Calculated properties

Formula & Space group & Method & States at the Fermi level [per eV per atom] \\
\hline
Ba2Pd6SbAs & R-3m & r²SCAN & 0.52 \\
BaCuGe & Pnma & r²SCAN & 0.52 \\
SrLaPd & C2/m & r²SCAN & 0.74 \\
monoclinic Bi$_{2}$La$_{6}$SeTe$_{3}$ & C2/m & r²SCAN+rVV10 & 0.43 \\
VAgAl2 & P4/mmm & r²SCAN & 0.29 \\
cubic Fe$_{4}$MoTa & F-43m & r²SCAN & 0.55 \\
tetragonal AuFeZr$_{4}$ & P4/mcc & r²SCAN & 0.65 \\
G-phase Al$_{16}$Ni$_{7}$Sc$_{6}$ & - & r²SCAN & 0.54 \\
orthorhombic CFe$_{4}$P$_{3}$Sr$_{2}$ & Amm2 & r²SCAN & 0.32 \\
Ti2PdN & Cmcm & r²SCAN & 0.48 \\
rhombohedral Au$_{4}$Ir$_{3}$La$_{8}$Rh & R-3m & r²SCAN & 0.43 \\
orthorhombic Fe$_{2}$SnY$_{6}$ & Immm & r²SCAN & 0.75 \\